First-principles data

[PBEsol] Hf3O [No. 155] (remark: doubtful): formation energy = -1.5 eV/atom
[PBEsol+D3(BJ)-ATM] PuAl [P4/mmm]: formation energy = -0.3 eV/atom